Relaxed structures from a DFT study of N on O's site near the interface of SiO2 on the polar faces of GaN

They can include metastable forms and reference structures, such as a clean host or a free molecule. Learned potentials proposed many of the starting structures, and made any amorphous part.

A periodic cell (Ga158H12N151O145Si66, charge -1), relaxed in HSE06:
532
Lattice="11.0371 11.4701 0 -11.9201 11.4701 0 0.483 -0.349 25.1699" pbc="T T T"
N -9.172 8.856 0.449
N -3.011 7.208 0.502
N -3.452 18.691 0.511
N -6.883 11.125 0.615
N -2.079 4.203 0.726
N -6.065 8.018 0.689
N 5.433 8.035 0.738
N 4.622 11.103 0.683
N -2.514 15.644 0.681
N 2.788 17.202 0.725
N -0.312 17.945 0.729
N 3.244 5.739 0.796
N 0.152 6.499 0.757
N -0.733 9.554 0.843
N 1.502 11.822 0.804
N 0.597 14.905 0.823
N -5.653 16.367 0.769
N 5.813 16.355 0.757
N -1.205 21.042 0.841
N -1.159 1.211 0.931
N 1.03 3.481 0.885
N -3.753 10.353 0.858
N 7.734 10.37 0.888
N -10.029 11.938 0.869
N -1.55 12.633 0.869
N -4.697 13.399 0.896
N 6.771 13.409 0.932
N 2.36 8.785 1.033
N -7.787 14.191 0.982
N 3.677 14.164 0.993
Ga -7.398 9.357 1.222
Ga -3.456 5.446 1.273
Ga -1.199 7.736 1.277
Ga -4.268 8.544 1.319
Ga -10.446 10.096 1.33
Ga -3.881 16.905 1.254
Ga 1.448 18.534 1.272
Ga -1.66 19.208 1.255
Ga -0.333 4.763 1.383
Ga 5.013 6.228 1.405
Ga 1.908 7.045 1.429
Ga 7.203 8.558 1.353
Ga 4.091 9.334 1.373
Ga 1.07 10.021 1.427
Ga -5.153 11.589 1.386
Ga 6.329 11.596 1.431
Ga 3.291 12.314 1.399
Ga -8.196 12.362 1.365
Ga 0.199 13.103 1.441
Ga -2.894 13.881 1.401
Ga 2.341 15.452 1.437
Ga -0.773 16.186 1.35
Ga 4.564 17.678 1.373
Ga 0.571 1.722 1.517
Ga -2.492 2.455 1.462
Ga 2.792 4.004 1.461
Ga -1.995 10.871 1.476
Ga 9.466 10.905 1.512
Ga -6.015 14.665 1.528
Ga 5.441 14.658 1.534
N -7.381 9.32 3.223
N -1.654 19.246 3.248
N -0.328 4.723 3.346
N -3.415 5.5 3.267
N -6.487 6.261 3.315
N -1.221 7.774 3.274
N -4.284 8.535 3.278
N 7.215 8.537 3.31
N -10.448 10.073 3.291
N -5.163 11.593 3.346
N -8.234 12.359 3.344
N -0.757 16.188 3.308
N -3.839 16.964 3.253
N 1.466 18.52 3.253
N 0.591 1.683 3.438
N -2.517 2.447 3.412
N 2.786 3.965 3.4
N 5.005 6.259 3.355
N 1.894 6.986 3.41
N 4.159 9.33 3.373
N 0.998 10.092 3.397
N -2.058 10.843 3.408
N 9.432 10.853 3.436
N 6.33 11.604 3.39
N 3.245 12.355 3.374
N 0.169 13.14 3.381
N -2.944 13.899 3.364
N -6.033 14.66 3.445
N 2.335 15.45 3.37
N 5.433 14.667 3.451
Ga -2.967 7.265 3.944
Ga -6.058 8.053 3.92
Ga -9.123 8.818 3.931
Ga 2.362 8.809 3.922
Ga -2.53 15.702 3.946
Ga 2.781 17.242 3.945
Ga -0.312 17.988 3.895
Ga -3.395 18.728 3.941
Ga -1.181 1.178 4.037
Ga 1.013 3.481 4.012
Ga -2.096 4.248 3.976
Ga -5.157 5.002 3.982
Ga 3.241 5.75 4.006
Ga 0.115 6.513 3.965
Ga 5.447 8.044 3.985
Ga -0.742 9.542 3.984
Ga -3.835 10.317 3.96
Ga 7.65 10.318 3.989
Ga -6.927 11.08 3.96
Ga 4.568 11.089 4.022
Ga 1.475 11.848 4.006
Ga -10.002 11.851 3.972
Ga -1.606 12.634 3.999
Ga -4.707 13.37 3.998
Ga 6.76 13.382 4.027
Ga -7.818 14.145 4.011
Ga 3.649 14.149 4.009
Ga 0.568 14.931 3.978
Ga -5.585 16.468 3.983
Ga -1.169 21.011 3.951
N 1.004 3.462 5.947
N -2.103 4.247 5.93
N -5.17 5.005 5.931
N 3.25 5.749 5.948
N 0.117 6.517 5.933
N -2.975 7.276 5.911
N -6.05 8.05 5.895
N -9.123 8.827 5.895
N 2.359 8.826 5.924
N -0.74 9.552 5.936
N -3.839 10.322 5.921
N 7.647 10.321 5.947
N -6.927 11.086 5.927
N -10.019 11.85 5.927
N -4.733 13.382 5.939
N 0.56 14.928 5.916
N -2.539 15.709 5.903
N -5.599 16.466 5.936
N 2.791 17.235 5.892
N -0.307 17.989 5.872
N -3.401 18.741 5.909
N -1.164 21.024 5.907
N 5.448 8.038 5.951
N 4.558 11.101 5.979
N 1.459 11.86 5.955
N -1.623 12.631 5.956
N 9.852 12.635 5.985
N 6.741 13.391 5.964
N -7.83 14.157 5.965
N 3.642 14.168 5.962
Ga 1.915 7.037 6.512
Ga -2.064 10.822 6.546
Ga -2.968 13.918 6.525
Ga 8.505 13.926 6.545
Ga 2.31 15.466 6.545
Ga -0.765 16.198 6.518
Ga 1.469 18.507 6.499
Ga -1.639 19.257 6.535
Ga 0.602 1.673 6.573
Ga 2.76 3.986 6.573
Ga -0.328 4.727 6.553
Ga -3.423 5.51 6.596
Ga 5.003 6.26 6.598
Ga -1.214 7.788 6.56
Ga -4.288 8.548 6.567
Ga 7.206 8.543 6.587
Ga -7.362 9.309 6.569
Ga 4.117 9.306 6.582
Ga 1.022 10.074 6.575
Ga 9.425 10.819 6.55
Ga -5.157 11.597 6.558
Ga 6.329 11.602 6.584
Ga -8.262 12.36 6.555
Ga 3.215 12.369 6.572
Ga 0.155 13.144 6.57
Ga -6.048 14.682 6.553
Ga 5.421 14.691 6.556
Ga -3.853 16.972 6.589
Ga 4.546 17.743 6.566
Ga 0.58 21.55 6.574
N 1.931 7.04 8.447
N 1.487 18.515 8.429
N 0.611 1.665 8.532
N 2.72 4.003 8.513
N -0.336 4.709 8.496
N -1.22 7.794 8.511
N -4.282 8.556 8.535
N -7.351 9.311 8.547
N -2.048 10.814 8.498
N 9.443 10.809 8.501
N -5.154 11.606 8.518
N 6.333 11.608 8.539
N -8.276 12.367 8.508
N 3.202 12.373 8.521
N 0.162 13.141 8.528
N -2.995 13.921 8.457
N 8.485 13.925 8.473
N -6.07 14.695 8.504
N 5.404 14.701 8.504
N 2.274 15.484 8.487
N -0.778 16.184 8.466
N 4.547 17.742 8.531
N -1.652 19.266 8.492
N -3.446 5.509 8.562
N 4.998 6.265 8.559
N 7.209 8.553 8.551
N 4.133 9.311 8.567
N 1.015 10.089 8.56
N -3.882 16.974 8.557
N 0.578 21.559 8.552
Ga 0.162 6.518 9.006
Ga -1.653 12.642 9.012
Ga 9.831 12.642 9.015
Ga 3.606 14.203 9.049
Ga -0.281 17.987 8.994
Ga -2.106 4.221 9.136
Ga 2.336 8.792 9.14
Ga -6.93 11.13 9.114
Ga 4.551 11.131 9.118
Ga -4.752 13.414 9.121
Ga 6.726 13.421 9.125
Ga -7.865 14.193 9.059
Ga -2.544 15.686 9.122
Ga 1.893 20.263 9.137
Ga 0.979 3.456 9.196
Ga 3.217 5.769 9.181
Ga -2.97 7.284 9.201
Ga -6.017 8.023 9.2
Ga 5.468 8.022 9.209
Ga -0.734 9.544 9.202
Ga -3.806 10.339 9.163
Ga 7.683 10.339 9.167
Ga -10.01 11.862 9.226
Ga 1.464 11.863 9.218
Ga 0.535 14.932 9.176
Ga -5.65 16.449 9.246
Ga 5.822 16.457 9.235
Ga 2.773 17.242 9.168
Ga -3.401 18.747 9.197
Ga -1.168 21.011 9.204
N 0.221 6.523 10.873
N -1.689 12.656 10.891
N 9.792 12.657 10.892
N -7.933 14.227 10.942
N 3.537 14.238 10.928
N -0.223 17.99 10.862
N -2.126 4.211 11.075
N 3.227 5.766 11.105
N 2.375 8.801 11.092
N -3.742 10.37 11.113
N 7.746 10.37 11.112
N -6.948 11.15 11.094
N 4.532 11.157 11.102
N -4.797 13.425 11.07
N 6.681 13.434 11.071
N -2.565 15.674 11.063
N 2.782 17.239 11.092
N 1.93 20.272 11.089
N 0.894 3.431 11.22
N -2.975 7.275 11.177
N -5.998 8.051 11.222
N 5.485 8.054 11.229
N -0.697 9.489 11.236
N 0.452 14.905 11.2
N 5.769 16.434 11.248
N -3.409 18.736 11.174
N -1.13 20.957 11.247
N -9.992 11.875 11.285
N 1.482 11.879 11.281
N -5.707 16.426 11.264
Ga -7.351 9.342 11.457
Ga 4.129 9.346 11.46
Ga -0.379 4.849 11.609
Ga -0.821 16.315 11.597
Ga 0.434 1.576 11.7
Ga -1.134 7.602 11.66
Ga -1.945 10.908 11.674
Ga 9.54 10.911 11.67
Ga -5.127 11.63 11.687
Ga 6.357 11.635 11.675
Ga -8.175 12.516 11.723
Ga 3.3 12.524 11.706
Ga -0.007 13.051 11.677
Ga -3.002 13.884 11.657
Ga 8.477 13.888 11.655
Ga -6.203 14.587 11.714
Ga 5.272 14.599 11.699
Ga -1.573 19.068 11.661
Ga 2.718 3.999 11.784
Ga -3.466 5.455 11.766
Ga 1.893 7.001 11.782
Ga 2.271 15.472 11.776
Ga -3.902 16.917 11.765
Ga 1.449 18.471 11.772
Ga -4.214 8.623 11.881
Ga 7.272 8.62 11.87
Ga 1.085 10.032 11.898
Ga 0.652 21.504 11.918
Ga 4.906 6.275 11.964
Ga 4.464 17.741 11.956
O -0.866 6.06 13.056
O -1.299 17.515 13.052
O -1.001 11.781 13.185
O 10.518 11.814 13.179
O -7.047 13.514 13.194
O 4.426 13.569 13.175
H 2.74 3.932 13.313
H 1.677 6.926 13.295
H 2.273 15.412 13.306
H 1.224 18.41 13.285
O -5.311 11.305 13.423
O 6.209 11.312 13.414
O -2.996 13.463 13.419
O 8.495 13.467 13.417
O -3.312 5.331 13.558
O 1.405 9.729 13.643
O -3.737 16.764 13.555
O 7.413 8.945 13.66
O -4.102 8.952 13.674
O -10.03 9.766 13.669
O 4.738 6.438 13.788
O 4.312 17.851 13.783
Si -1.893 5.601 14.24
Si -2.126 12.395 14.245
Si 9.376 12.407 14.238
Si -2.321 17.044 14.238
Si -4.445 10.366 14.391
Si 7.077 10.362 14.369
O -3.032 11.14 14.748
O 8.497 11.124 14.719
O 3.533 10.617 14.834
Si -6.987 13.89 14.794
Si 4.499 13.94 14.772
Si 2.331 9.507 14.922
O -5.904 15.115 14.867
O 5.593 15.148 14.867
O 2.691 19.548 14.92
O -1.356 4.267 14.951
O 3.064 8.07 14.986
Si -9.124 9.493 14.955
O -7.972 10.645 14.984
O -1.772 15.719 14.953
Si 3.876 6.682 15.131
Si 3.451 18.138 15.118
O 2.796 5.464 15.318
O -1.886 6.841 15.28
O -8.444 14.359 15.306
O 3.055 14.401 15.33
O 2.334 16.955 15.32
O -2.326 18.281 15.28
O -0.924 1.692 15.461
O -1.364 13.147 15.457
O 4.99 12.681 15.629
O 0.954 3.498 15.651
O -5.42 10.239 15.693
O 6.082 10.244 15.657
O -6.512 12.671 15.729
O 0.522 14.948 15.702
Si 4.717 11.099 15.842
Si -0.61 3.218 15.917
Si 2.467 3.999 15.91
Si -1.049 14.665 15.933
Si 2.025 15.493 15.938
O -4.146 5.865 16.03
Si -6.771 11.087 15.982
O -4.608 17.326 16.009
Si -5.189 15.799 16.153
Si 6.311 15.808 16.162
O 1.468 9.692 16.262
O 1.064 21.024 16.315
Si -2.993 6.961 16.438
Si -3.45 18.413 16.42
O -6.737 6.769 16.538
O 4.734 6.779 16.543
O 8.153 8.523 16.625
O -3.336 8.532 16.665
O -4.05 14.793 16.685
O 7.444 14.794 16.693
O -1.087 9.976 16.763
O -1.447 21.317 16.833
O 4.162 10.902 17.334
O -6.341 15.91 17.29
O 5.16 15.913 17.302
Si 0.367 9.611 17.414
O -1.145 3.379 17.453
O 2.598 4.055 17.496
Si 8.99 9.647 17.455
Si -2.527 9.703 17.458
O -7.258 10.832 17.5
O -1.611 14.815 17.462
O 2.156 15.591 17.522
Si 0.013 21.046 17.509
O 8.107 10.988 17.622
O -3.492 10.982 17.675
Si 5.203 5.92 17.856
O -2.407 6.473 17.861
Si 4.789 17.397 17.856
O -2.879 17.94 17.854
Si -2.671 3.222 18.03
O 0.283 8.097 18.031
Si -3.144 14.683 18.031
O 0.038 19.625 18.303
O 0.777 10.729 18.529
O -10.629 10.781 18.534
O -4.919 6.424 18.688
O 6.531 6.413 18.691
Si 4.407 11.399 18.844
O -3.406 13.301 18.8
O 8.147 13.297 18.788
Si 2.656 4.849 18.883
O 3.982 5.787 18.9
Si 7.547 11.807 18.917
Si 2.264 16.335 18.933
O 3.586 17.28 18.923
O 9.32 9.197 18.979
O -2.1 9.287 18.97
Si -7.102 11.323 19.035
Si -3.981 11.809 18.995
O 5.954 11.817 18.986
O -3.146 4.365 19.085
O 1.345 5.786 19.067
Si -3.384 5.971 19.053
O -3.609 15.834 19.079
Si -3.85 17.438 19.052
O -5.565 11.779 19.197
O 3.544 12.735 19.152
O 0.976 17.272 19.215
Si 0.847 7.307 19.338
O -8.001 12.654 19.274
Si 0.496 18.767 19.603
O 2.159 8.158 19.702
O 3.991 10.134 19.758
O 2.778 3.662 19.957
O -7.53 10.079 20.009
O 2.401 15.129 19.977
Si -10.8 11.318 20.06
Si 0.719 11.297 20.056
O 1.774 19.517 20.245
O 1.572 1.385 20.28
Si 9.352 10.103 20.328
Si -2.075 10.151 20.347
O -3.36 11.118 20.326
O 8.071 11.079 20.273
O 1.229 12.821 20.252
Si -8.882 13.578 20.287
Si 2.685 13.567 20.252
O -2.914 6.632 20.436
O -3.377 18.091 20.437
O -0.297 7.215 20.513
O -0.809 11.133 20.536
O 10.616 11.098 20.462
Si 2.843 9.336 20.563
O -0.751 18.613 20.648
Si -8.673 9.381 20.942
O 1.679 10.386 20.972
O -9.881 10.447 21.058
Si -1.736 7.397 21.246
Si -2.221 18.836 21.289
O -2.065 8.972 21.433
O -2.522 20.423 21.444
O 3.557 13.623 21.605
O -8.051 13.663 21.666
O 3.386 8.614 21.866
O -6.551 11.576 22.345
O 4.942 11.511 22.37
O -8.265 8.945 22.456
O -1.831 6.802 22.773
Si -7.145 12.985 22.804
Si 4.418 12.957 22.791
O -2.348 18.233 22.806
O 1.349 7.627 23.413
Si 2.802 8.338 23.353
O -5.8 8.973 23.419
O 5.782 9.01 23.428
O 4.993 4.788 23.543
O 5.63 13.753 23.529
O 4.497 15.975 23.505
O -0.881 16.124 23.518
O 0.692 19.115 23.525
O -1.655 2.302 23.615
O -0.416 4.7 23.585
O -4.527 6.56 23.642
O 0.788 11.998 23.56
O -1.884 13.678 23.591
O -6.008 13.839 23.569
O -3.552 15.745 23.615
O 1.896 16.502 23.578
O -3.087 4.489 23.678
O 2.342 4.94 23.677
O 6.94 6.621 23.707
O 1.117 1.184 23.757
O -3.228 8.612 23.846
O -1.598 10.582 23.827
Ga -5.895 10.719 23.781
O -4.145 11.217 23.831
O 3.818 18.396 23.818
Si 1.854 20.17 23.794
Si -2.958 7.026 23.921
N 4.016 7.189 23.9
O 8.345 8.691 23.851
O 2.622 9.927 23.867
O -9.836 10.195 23.9
Ga 5.578 10.722 23.857
O 9.892 10.701 23.854
O 7.33 11.273 23.892
O 3.282 12.564 23.947
Ga 0.336 17.37 23.939
Ga 0.849 5.944 23.965
O -8.236 12.489 23.958
Si -2.084 15.204 24.023
Ga 6.179 15.498 23.967
Ga -5.335 15.559 23.982
Si -3.43 18.582 23.957
Ga -0.631 0.935 24.126
Si -1.653 3.831 24.074
Si -5.749 7.569 24.089
Si 5.658 7.619 24.13
Ga -0.928 12.239 24.063
Si 3.344 16.859 24.1
Si 3.738 5.521 24.165
Si 2.129 11.44 24.202
Si -3.059 10.143 24.259
Si 8.434 10.214 24.291
Si -9.619 11.744 24.284
H 1.539 3.107 25.033
H -0.266 9.302 24.995
H -4.254 13.015 25.043
H 1.127 14.56 24.972
H -0.781 20.821 24.997
H 7.226 13.004 25.078
H 4.212 13.801 25.147
H -7.216 13.87 25.136
